First-principles data

Calculations on AuScSe2 [P3m1] (under biaxial strain of +2.4% in the (11-20) plane) with PET-OMAD-S (machine-learned potential) yield a softest optical mode frequency at q = 0 (negative if unstable) of 60.50 cm-1. With PBEsol, we obtain for ordered Ge0.375Si0.625 [P3m1] (-1.5% (0001) biaxial strain, out-of-plane dimension fixed) an energy difference ΔE with respect to the unstrained lattice of 6.825 meV per atom and a half-trace of the in-plane stress tensor (compression negative) of -3.546 GPa. Calculations on Pb6SeTe5 [P-3m1] with LAK (remark: doubtful) yield a m_e* of 0.20 mₑ. With CHGNet 0.3.0 (machine-learned potential), we obtain for BN [F-43m] (under biaxial strain of +2% in the (001) plane) a softest optical mode frequency at q = 0 (negative if unstable) of 733.3 cm-1. Calculations on PbTiNAs [P3m1] with PET-OMat-S (machine-learned potential) yield a heat of formation of -0.43 eV per atom. Calculations on cubic K2SiF6 (under biaxial strain of +3% in the (001) plane) with LDA yield an energy difference ΔE with respect to the unstrained lattice of 4.191 meV per atom and a half-trace of the in-plane stress tensor (compression negative) of 1.688 GPa. Calculations on Sn3S4Se2 [P3m1] with PBE+D3(BJ) yield an average volume per atom of 23.4 Å3/atom. Calculations on a 2D form of Bi3AsSe6 with r²SCAN yield a m_e* of 0.14 mₑ. Calculations on InAlO3 [R32] with r²SCAN (remark: doubtful: it includes the strain energy of another functional's geometry) yield a heat of formation of -2.52 eV per atom. With rev-vdW-DF2, we obtain for Ag2PbSbI [P3m1] (on the lattice of Ag2PbAsI) a softest optical mode frequency at q = 0 (negative if unstable) of 40.06 cm-1. With PBE0, we obtain for K3P [P63/mmc] (shear strain of +1.8% between the [1-100] and [0001] directions) a computed energy band gap of 1.53 eV. Calculations on CdZn5O6 [Cm] (uniaxial strain ∥ [100]: +2%) with PBE yield a hole conductivity effective mass (directional harmonic mean) of 0.289 mₑ, an energy difference ΔE with respect to the unstrained lattice of 1.531 meV per atom and a stress along the uniaxial loading direction (positive for tension) of 2.075 GPa. Calculations on HfS2 [Fd-3m] with PBEsol yield a B_0 of 46 GPa. When HfS2 (P-3m1) is measured, the bulk modulus is 31.9 GPa. With PET-OMat-S+D3(BJ) (machine-learned potential), we obtain for ReSSe [P-1] (under biaxial strain of -2% in the (001) plane) an average volume per atom of 18.8 Å3/atom. Calculations on RhSn [P213] (-0.5% uniaxial strain along [110]) with rSCAN (remark: doubtful) yield a D(E) averaged from about 0.2 eV below to about 0.2 eV above E_F of 0.229 states/eV per atom. Calculations on Mg2CrMoO8 [Amm2] with LDA yield a computed smallest direct gap of 2.581 eV.